Calculated properties

When the point defect V_S^{×} (site 3 of 6) in magnesium cadmium sulfide MgCd2S3 (space group Cm, monoclinic) (36-atom simulation cell) is calculated with r²SCAN, the mean radial shift ⟨Δr⟩ of the defect's first neighbours (negative if inward) is -0.278 Å and the maximum host-atom displacement Δr_max is 0.624 Å.

We ran r²SCAN+rVV10 on intermetallic W5Mo7 (space group P2/m, monoclinic) and found that its electronic density of states near the Fermi level (within about 0.4 eV) is 0.525 states/eV per atom.

We ran HSE on the point defect V_N^{×} (next to 3 Hf and 1 Ti) in ordered Hf0.5Ti0.5N (space group R3m, rhombohedral) (28 atoms per supercell, pure elements as reference) (remark: doubtful: it includes the strain energy of another functional's geometry) and found that its formation enthalpy is 3.38 eV.

We ran r²SCAN on a (11-20) slab of lithium tin bromide LiSnBr3 (space group R3c, rhombohedral) (14.4 Å thick film) and found that its electron affinity is 3.56 eV.